DFT results

crystal, space group, case, method, remark, result
HfO4Zr, "Pc, No. 7", "nitrogen interstitial (N_i), total magnetic moment 1 μB for q = +4 and 0 μB for q = +3, metastable configuration at q = +3", r²SCAN, one charge is never the lowest (negative U); one charge would lose its carrier to a band; the host also self-traps holes; such energies were too low in their lab check, "vertical optical ionization energy, hole to the valence band, initial charge state +4 1.63 eV"
rutile O2Ti, -, "gallium atom occupying a titanium lattice site (Ga_Ti), net magnetization 2 μB (q = +1), 1 μB (q = 0)", HSE, depends on the cell's size; the host also self-traps holes; such energies were too low in their lab check, "vertical optical ionization energy, hole to the valence band, initial charge state +1 1.67 eV"
diamond-cubic Ge, Fd-3m, "Bi on Ge's site next to interstitial O, net spin 1 μB at charge 0 and 0 μB at charge -1", DD-r2SCAN, one charge is never the lowest (negative U); the pair isn't bound at some charges; such values missed their lab check, Franck-Condon photoionization energy for electron release from charge -1 0.59 eV; vertical emission energy for radiative capture of a hole by the defect in charge state -1 0.11 eV
GaN, -, "germanium–iron complex (Ge_Ga–Fe_Ga), net magnetization 5 μB (q = +1), 4 μB (q = 0)", r²SCAN, such energies were too low in their lab check, Franck-Condon photoionization energy for electron release from charge 0 0.86 eV; vertical emission energy for radiative capture of a hole by the defect in charge state 0 1.50 eV